Computed values

rhombohedral Cr$_2$S$_3$ (R-3c, #167) by r2SCAN => largest atomic moment 2.79 μB, magnetisation 0.82 T, lead of parallel spins over the best other order 23 meV per magnetic atom; vs measured: Cr2S3 (β, R-3): ordered moment = 1.82 μB (for Cr, 4.2 K, Cr III site)